Simulation summary

| Formula | Space group | System | Functional | Result |
|---|---|---|---|---|
| Ga2ScY2 | P4/mbm | neutral vacant scandium site, calculated in a cell of 30 atoms | r²SCAN | average outward displacement of the defect's nearest neighbors 0.163 Å; largest displacement magnitude among host-lattice atoms 0.165 Å |
| BiCu3S4 | Pmn2_1 | - | HSE06 | DOS within ~0.4 eV of EF 0.484 states/eV per atom |
| SnInHf4 | P4/mcc | zirconium replacing hafnium, 1 out of 16 | PBEsol | substitution energy -0.22 eV |
| hcp Al | P6_3/mmc | - | mBEEF | DOS within ~0.4 eV of EF 0.427 states/eV per atom |